{"formula": "lithium metatantalate", "sg": "R3c", "case": "LiNbO3-type structure, in hydrostatic tension", "xc": "RPBE", "hydrostatic tensile stress at a mean linear strain of 0.8% [GPa]": 2.33, "hydrostatic tensile stress at a mean linear strain of 2% [GPa]": 4.89, "hydrostatic tensile stress at a mean linear strain of 4% [GPa]": 6.59, "hydrostatic tensile stress at a mean linear strain of 5% [GPa]": 6.63, "hydrostatic tensile stress at a mean linear strain of 6% [GPa]": 6.50, "hydrostatic tensile stress at a mean linear strain of 8% [GPa]": 7.87}
{"formula": "metallic rhodium", "sg": "Fm-3m", "case": "hydrostatic tensile loading", "xc": "PBEsol", "remark": "past the first instability in r2SCAN", "hydrostatic tensile stress at a mean linear strain of 10% [GPa]": 40.0, "hydrostatic tensile stress at a mean linear strain of 12% [GPa]": 41.1, "hydrostatic tensile stress at a mean linear strain of 14% [GPa]": 41.2, "hydrostatic tensile stress at a mean linear strain of 16% [GPa]": 40.4, "hydrostatic tensile stress at a mean linear strain of 18% [GPa]": 39.2}
{"formula": "gallia", "sg": "C2/m", "case": "β-gallia-type structure, axes b < c < a, β = 104°, in hydrostatic tension", "xc": "r2SCAN", "hydrostatic tensile stress at a mean linear strain of 0.8% [GPa]": 4.14, "hydrostatic tensile stress at a mean linear strain of 2% [GPa]": 9.55, "hydrostatic tensile stress at a mean linear strain of 3% [GPa]": 13.4}
{"formula": "aluminium nitride", "sg": "P63mc", "case": "wurtzite, under hydrostatic tensile stress", "xc": "r2SCAN", "hydrostatic tensile stress at a mean linear strain of 12% [GPa]": 36.7, "hydrostatic tensile stress at a mean linear strain of 13% [GPa]": 37.5, "hydrostatic tensile stress at a mean linear strain of 13.5% [GPa]": 37.7, "hydrostatic tensile stress at a mean linear strain of 13.8% [GPa]": 37.7}
{"formula": "ruthenium metal", "sg": "P63/mmc", "case": "hydrostatic tensile loading", "xc": "PBEsol", "hydrostatic tensile stress at a mean linear strain of 0.8% [GPa]": 7.83, "hydrostatic tensile stress at a mean linear strain of 2% [GPa]": 17.8, "hydrostatic tensile stress at a mean linear strain of 4% [GPa]": 30.6, "hydrostatic tensile stress at a mean linear strain of 6% [GPa]": 39.5, "hydrostatic tensile stress at a mean linear strain of 8% [GPa]": 45.3}
{"formula": "silicon dioxide", "sg": "P3121", "case": "α-quartz polymorph, expanded under negative hydrostatic pressure", "xc": "PBEsol", "hydrostatic tensile stress at a mean linear strain of 4% [GPa]": 5.32, "hydrostatic tensile stress at a mean linear strain of 6% [GPa]": 11.7, "hydrostatic tensile stress at a mean linear strain of 8% [GPa]": 16.9, "hydrostatic tensile stress at a mean linear strain of 10% [GPa]": 21.1, "hydrostatic tensile stress at a mean linear strain of 12% [GPa]": 24.3, "hydrostatic tensile stress at a mean linear strain of 14% [GPa]": 26.6}
{"formula": "tungsten silicide", "sg": "I4/mmm", "case": "C11b-type, under negative hydrostatic pressure", "xc": "r2SCAN", "hydrostatic tensile stress at a mean linear strain of 0.8% [GPa]": 5.29, "hydrostatic tensile stress at a mean linear strain of 2% [GPa]": 12.2, "hydrostatic tensile stress at a mean linear strain of 4% [GPa]": 21.1, "hydrostatic tensile stress at a mean linear strain of 6% [GPa]": 27.5, "hydrostatic tensile stress at a mean linear strain of 8% [GPa]": 31.8}
{"formula": "aluminium", "sg": "Fm-3m", "case": "hydrostatic tensile loading", "xc": "RPBE", "hydrostatic tensile stress at a mean linear strain of 0.8% [GPa]": 1.71, "hydrostatic tensile stress at a mean linear strain of 2% [GPa]": 3.91, "hydrostatic tensile stress at a mean linear strain of 4% [GPa]": 6.75, "hydrostatic tensile stress at a mean linear strain of 6% [GPa]": 8.72, "hydrostatic tensile stress at a mean linear strain of 8% [GPa]": 10.0, "hydrostatic tensile stress at a mean linear strain of 10% [GPa]": 10.8}
{"formula": "gallium(III) arsenide", "sg": "F-43m", "case": "hydrostatic tensile loading", "xc": "RPBE", "hydrostatic tensile stress at a mean linear strain of 12% [GPa]": 8.21, "hydrostatic tensile stress at a mean linear strain of 14% [GPa]": 8.30, "hydrostatic tensile stress at a mean linear strain of 16% [GPa]": 8.24, "hydrostatic tensile stress at a mean linear strain of 18% [GPa]": 8.09}
{"formula": "molybdenum", "sg": "Im-3m", "case": "hydrostatic tensile loading", "xc": "r2SCAN", "remark": "past the first instability in r2SCAN", "hydrostatic tensile stress at a mean linear strain of 6% [GPa]": 32.8, "hydrostatic tensile stress at a mean linear strain of 8% [GPa]": 38.3, "hydrostatic tensile stress at a mean linear strain of 10% [GPa]": 42.0, "hydrostatic tensile stress at a mean linear strain of 12% [GPa]": 44.2, "hydrostatic tensile stress at a mean linear strain of 14% [GPa]": 45.2, "hydrostatic tensile stress at a mean linear strain of 16% [GPa]": 45.4}
{"formula": "indium(III) phosphide", "sg": "F-43m", "case": "hydrostatic tensile loading", "xc": "RPBE", "hydrostatic tensile stress at a mean linear strain of 0.8% [GPa]": 1.21, "hydrostatic tensile stress at a mean linear strain of 2% [GPa]": 2.78, "hydrostatic tensile stress at a mean linear strain of 4% [GPa]": 4.78, "hydrostatic tensile stress at a mean linear strain of 6% [GPa]": 6.17, "hydrostatic tensile stress at a mean linear strain of 8% [GPa]": 7.08, "hydrostatic tensile stress at a mean linear strain of 10% [GPa]": 7.62}
{"formula": "SiC", "sg": "P63mc", "case": "4H polytype, in hydrostatic tension", "xc": "RPBE", "hydrostatic tensile stress at a mean linear strain of 0.8% [GPa]": 4.69, "hydrostatic tensile stress at a mean linear strain of 2% [GPa]": 10.9, "hydrostatic tensile stress at a mean linear strain of 4% [GPa]": 19.1, "hydrostatic tensile stress at a mean linear strain of 6% [GPa]": 25.2, "hydrostatic tensile stress at a mean linear strain of 8% [GPa]": 29.6, "hydrostatic tensile stress at a mean linear strain of 10% [GPa]": 32.6}
{"formula": "cobalt disilicide", "sg": "Fm-3m", "case": "C1 (fluorite) structure, equal triaxial tension", "xc": "RPBE", "hydrostatic tensile stress at a mean linear strain of 12% [GPa]": 24.3, "hydrostatic tensile stress at a mean linear strain of 14% [GPa]": 24.7, "hydrostatic tensile stress at a mean linear strain of 16% [GPa]": 24.5, "hydrostatic tensile stress at a mean linear strain of 18% [GPa]": 24.1}
{"formula": "ruthenium monoaluminide", "sg": "Pm-3m", "case": "hydrostatic tensile loading", "xc": "PBEsol", "remark": "past the first instability in r2SCAN", "hydrostatic tensile stress at a mean linear strain of 12% [GPa]": 34.8, "hydrostatic tensile stress at a mean linear strain of 14% [GPa]": 35.6, "hydrostatic tensile stress at a mean linear strain of 16% [GPa]": 35.7, "hydrostatic tensile stress at a mean linear strain of 18% [GPa]": 35.2, "hydrostatic tensile stress at a mean linear strain of 20% [GPa]": 34.3}
{"formula": "tantalum metal", "sg": "Im-3m", "case": "hydrostatic tensile loading", "xc": "RPBE", "remark": "past the first instability in r2SCAN", "hydrostatic tensile stress at a mean linear strain of 8% [GPa]": 27.8, "hydrostatic tensile stress at a mean linear strain of 10% [GPa]": 30.8, "hydrostatic tensile stress at a mean linear strain of 12% [GPa]": 32.8, "hydrostatic tensile stress at a mean linear strain of 14% [GPa]": 33.9, "hydrostatic tensile stress at a mean linear strain of 16% [GPa]": 34.4, "hydrostatic tensile stress at a mean linear strain of 18% [GPa]": 34.3}
{"formula": "GaN", "sg": "P63mc", "case": "wurtzite structure, in hydrostatic tension", "xc": "r2SCAN", "hydrostatic tensile stress at a mean linear strain of 12% [GPa]": 31.0, "hydrostatic tensile stress at a mean linear strain of 12.5% [GPa]": 31.0}
{"formula": "copper", "sg": "Fm-3m", "case": "hydrostatic tensile loading", "xc": "r2SCAN", "hydrostatic tensile stress at a mean linear strain of 12% [GPa]": 23.0, "hydrostatic tensile stress at a mean linear strain of 14% [GPa]": 23.3, "hydrostatic tensile stress at a mean linear strain of 16% [GPa]": 23.1, "hydrostatic tensile stress at a mean linear strain of 18% [GPa]": 22.6}
{"formula": "C", "sg": "Fd-3m", "case": "in hydrostatic tension", "xc": "r2SCAN", "hydrostatic tensile stress at a mean linear strain of 0.8% [GPa]": 10.3, "hydrostatic tensile stress at a mean linear strain of 2% [GPa]": 24.0, "hydrostatic tensile stress at a mean linear strain of 4% [GPa]": 42.6, "hydrostatic tensile stress at a mean linear strain of 6% [GPa]": 56.8, "hydrostatic tensile stress at a mean linear strain of 8% [GPa]": 67.3, "hydrostatic tensile stress at a mean linear strain of 10% [GPa]": 74.8}